1. MnO4Sb in P2_1/c, No. 14: r²SCAN+U density ρ 5.92 g/cm3
2. Cs2MnO3 in Cmcm, No. 63: r²SCAN+U calculated band-gap energy 1.47 eV
3. ordered Hf1.5Zr1.5Al2 in Cmmm, No. 65: DFT-r2SCAN density ρ 7.60 g/cm3, energy relative to the most stable decomposition products 35 meV per atom, cohesive energy 5.47 eV/atom, DOS(E_F) 0.92 per eV per atom
4. SrPbMnO4 in C2/m, double counting: following, kelvin: 600: PBEsol+DMFT at 600 K magnetic-ion share of the DOS at whichever edge of that gap has the smaller share 32 %
5. CMgN2 in I-42d, No. 122: DFT-r2SCAN formation energy -0.18 eV/atom; vs lab value: CMgN2 (R-3m): formation enthalpy -252.3 kJ/mol
6. AuInLu in P-62m, No. 189: DFT-r2SCAN magnetization M 0.00 μB per atom
7. Al4AsLi8 in R3m, No. 160: DFT-PBE average volume per atom 16.8 Å^3/atom
8. BaLa2Fe2O7 in I4/mmm: r²SCAN+rVV10 largest atom-resolved magnetic moment 3.71 μB, μ_0M 0.00 T, energy of the lowest non-ferromagnetic order relative to the ferromagnetic state -344 meV per magnetic atom
9. Ba2Ag2PdS4 in C2/m: r²SCAN+rVV10 formation energy -1.12 eV/atom
10. AsPd5Tl in P4/mmm, No. 123: DFT-r2SCAN density ρ 11.66 g/cm3, cohesive energy 4.01 eV/atom, DOS(E_F) 0.15 per eV per atom
11. AlBaHSi in P3m1, No. 156: DFT-r2SCAN density ρ 3.79 g/cm3, energy relative to the most stable decomposition products -75 meV per atom, cohesive energy 3.70 eV/atom
12. B3Be4CoNi2 in Cmc2_1, No. 36: DFT-PBE shear modulus 122 GPa, Young's modulus of elasticity 303 GPa